{"compound": "triclinic AlGaIn2O6", "space_group": "P1", "system": "neutral O monovacancy (VO) (next to 3 In), 30-atom cell", "method": "DFT-PBEsol", "average nearest-neighbor outward relaxation at the defect site [Å]": -0.311, "largest displacement magnitude among host-lattice atoms [Å]": 0.432}
{"compound": "trigonal SnTiS3Se", "space_group": "P3m1", "system": "neutral S monovacancy (VS) (site 1 of 3), under +1.6% of biaxial strain in the (0001) plane, 24-atom cell", "method": "PBE+D3(BJ)", "average nearest-neighbor outward relaxation at the defect site [Å]": -0.016, "largest displacement magnitude among host-lattice atoms [Å]": 0.740}
{"compound": "monoclinic Zn7HgS6Se2", "space_group": "Cm", "system": "neutral S monovacancy (VS) (site 6 of 6), 32-atom cell", "method": "DFT-PBE", "average nearest-neighbor outward relaxation at the defect site [Å]": -0.056, "largest displacement magnitude among host-lattice atoms [Å]": 0.708}
{"compound": "monoclinic ordered Ta0.5Nb0.5Al3", "space_group": "C2/m", "system": "neutral Ta-on-Al antisite defect (TaAl) (next to 8 Al, 3 Nb and 1 Ta), 24-atom cell", "method": "DFT-PBEsol", "average nearest-neighbor outward relaxation at the defect site [Å]": -0.004, "largest displacement magnitude among host-lattice atoms [Å]": 0.048}
{"compound": "trigonal MoWP2Cl2", "space_group": "P3m1", "system": "neutral W monovacancy (VW), 24-atom cell", "method": "PBE+D3(BJ)", "average nearest-neighbor outward relaxation at the defect site [Å]": -0.110, "largest displacement magnitude among host-lattice atoms [Å]": 0.210}
{"compound": "tetragonal ZrBaO3", "space_group": "I4/mcm", "system": "neutral Zr monovacancy (VZr), 30-atom cell", "method": "DFT-PBE", "average nearest-neighbor outward relaxation at the defect site [Å]": 0.095, "largest displacement magnitude among host-lattice atoms [Å]": 0.147}
{"compound": "trigonal Ga2InPSb2", "space_group": "P3m1", "system": "neutral P monovacancy (VP), 24-atom cell", "method": "DFT-PBE", "average nearest-neighbor outward relaxation at the defect site [Å]": -0.140, "largest displacement magnitude among host-lattice atoms [Å]": 0.980}
{"compound": "smithsonite (ZnCO3)", "space_group": "R-3c", "system": "neutral Zn monovacancy (VZn), 40-atom cell", "method": "DFT-r2SCAN", "average nearest-neighbor outward relaxation at the defect site [Å]": 0.131, "largest displacement magnitude among host-lattice atoms [Å]": 0.171}